B2GP-PLYP-D3(BJ)//ωB97X-D3(BJ) gives the WHF3 + H⁺ + 2e⁻ channel in the electron ionization of gas-phase WH2F3 (remark: not checked against measurements) a thermochemical threshold at 0 K of 15.68 eV.